First-principles data

Compound & Case & Theory & Remark & E(+3/+2) − EV, with EV of amorphous In2O3 [eV] \\
\hline
In-site Sn near the a-HfO2/a-In2O3 interface & depth in a-In2O3 = 3.0 Å, relative to interface 1 & r2SCAN & one site in one model; a metastable level in HSE06; the glass itself may hold the carrier; includes a wider rearrangement of the stack; the same calculation in HSE06 missed its lab check & 0.93 \\